Computed values

SiH2N(CH3)2 adsorbed on the Si-terminated (112) surface of tetragonal WSi2 by rev-vdW-DF2 -> shortest bond from adsorbate N to surface Si 1.89 Å, shortest bond from adsorbate Si to surface Si 2.56 Å, shortest bond from adsorbate Si to surface W 2.58 Å, C-N bond length within the adsorbate 1.48 Å, N-Si bond length within the adsorbate 2.04 Å, Si-H bond length within the adsorbate 1.50 Å
dissociation of CH2C* into CHC* and H* on the Si-terminated HfSi(210) surface (lattice parameters b < c < a) by RPBE//rev-vdW-DF2 -> activation barrier from the adsorbed reactant 1.21 eV
amorphous Al2O3 with 7.2 OH per nm², reaction O-H* + Mo(NtBu)2(NMe2)2 → O-Mo(NtBu)2(NMe2)* + HNMe2 (Mo(NtBu)2(NMe2)2 = bis(tert-butylimido)bis(dimethylamido)molybdenum) at a full inhibitor layer of ethanol (bound by EtOH + OH* → C2H5O* + H2O; 5.4 per nm²), 1.11 nm² cell, gas at 10 Pa by transition-state theory on optB88-vdW//r²SCAN+rVV10 (remark: not checked against measurements; a surface atom is drawn up, over an unknown barrier; an unconfirmed saddle; crowded by its periodic images; one patch of a glass that a learned potential made; the slab has a lower form; with estimated vibrations) -> log10 of the rate constant of the reaction from the adsorbed state in s⁻¹ (250 °C) -15.4
cubic BAs in #216, Zn interstitial defect (Zn_i), charge +2, no free-carrier scattering by HSE06 (partly with r²SCAN force constants) + T-matrix and Boltzmann transport (remark: the same calculation in r2SCAN missed its lab check on dopants that give free carriers) -> threshold defect concentration (lowering the lattice thermal conductivity at 300 K by 10%) 3.2e+17 cm⁻³, threshold defect concentration (lowering the lattice thermal conductivity at 300 K by 50%) 3.4e+18 cm⁻³